First-principles data

1. TaV2C2 in R-3m, #166, interstitial B (B(i)): DFT-r2SCAN change in the cell's net magnetic moment due to a single boron interstitial 0.00 μ_B